DFT results

formula	space group	functional	result
TlAg2AuF8	P-1	r²SCAN	shortest Au–F distance 1.94 angstrom; shortest Tl–F distance 2.11 angstrom; shortest Ag–F distance 2.36 angstrom
ReK3F8	P6_3mc	r²SCAN	formation energy from the elements -2.78 eV per atom
Zn3AuAg4	Pmm2	r²SCAN	computed energy band gap 0.00 eV
CoHfSc2	Pnma	r²SCAN	mean net atomic charge of Sc from Bader analysis 1.29 e; mean net atomic charge of Hf from Bader analysis 0.03 e; mean net atomic charge of Co from Bader analysis -2.62 e